Computed values

| compound | symmetry | system | functional | remark | result |
|---|---|---|---|---|---|
| Y substituted at the Ta position in non-crystalline Ru₃₇Ta₃₇N₂₆ | - | avg. over sites | r²SCAN | a learned potential made the glass | net Bader charge of Y 1.77 e; volume assigned to yttrium by Bader partitioning of the charge density 13.3 Å3; magnetic moment on Y 0 μB; shortest Y–X distance (X = any atom) 2.24 angstrom |
| CaF2 | Fm-3m | Y on Ca's site next to interstitial F, charge 0, atom: Y with 9 F at 2.27 to 2.37 Å, part of the defect | r²SCAN | - | ground-state partial charge on yttrium from Bader analysis 2.40 e |
| tantalum diboride | P6/mmm | Y-on-Ta substitution (Y_Ta) | r²SCAN | - | Y Bader charge 1.50 e; magnetic moment on the Y atom 0 μB; defect relaxation volume 6.2 Å3; closest Y-B contact 2.48 angstrom; closest Y-Ta contact 3.11 angstrom |